Calculations on CdAg2GeTe4 (space group I-42m) with DFT-r2SCAN yield a formation energy of -0.21 eV/atom. Calculations on Ga4ZnSe5 (space group P-3m1) with DD-RSH-CAM with spin-orbit coupling yield a calculated band gap of 1.91 eV. With DFT-r2SCAN, we obtain for a (21-31) slab of WB (tungsten monoboride) (space group P-6m2) a surface energy of 1.41 J/m2. Calculations on La3CBr6 (space group P-1) with DFT-r2SCAN yield a formation energy of -1.97 eV/atom.